Compound	Symmetry	Functional	Mean atomic volume [Å³/atom]
La4PAsSb2	P2/m	PET-OMat-S (machine-learned potential)	31.7
VSnO4	I4_1md	r²SCAN	11.0